{"compound": "N adsorbed on clean Ag(111), coverage 1.2 nm⁻²", "system": "0.86 nm² cell", "method": "r²SCAN+rVV10", "remark": "from a provisional projection", "ICOHP_avg(N–Ag) for fcc-hollow N adatoms each bound to 3 Ag [eV]": -2.75, "N–Ag bond order ⟨ICOBI⟩ for added N with 3-fold Ag coordination in an fcc hollow": 0.44}
{"compound": "wurtzite GaN", "space_group": "P63mc", "system": "nearest-neighbor Sn_Ga–F_i pair, charge +1, C1 symmetry, local vibrational mode: the highest of 3, mostly of atoms other than the defect's F", "method": "PBEsol at r²SCAN's lattice", "remark": "may lie within the host's longitudinal optical band", "mode frequency (harmonic) [cm⁻¹]": 733}